DFT results

Task: estimate the r2SCAN result for the (100) surface of Lu3CSb [Pm-3m].
Answer: r2SCAN E_ads(H2, molecular) -0.24 eV

Task: estimate the r2SCAN result for the (130) surface of ScThAsTe2 [Cmcm].
Answer: r2SCAN E_ads(H2, molecular) -0.18 eV

Q: What does r2SCAN give for the (100) cubic CInRh3 surface [Pm-3m]?
A: The r2SCAN E_ads(H2, molecular) is -0.66 eV.

Q: What does r2SCAN give for the (114) orthorhombic Au4Ge4La3 surface [Immm]?
A: The r2SCAN E_ads(H2, molecular) is -0.15 eV.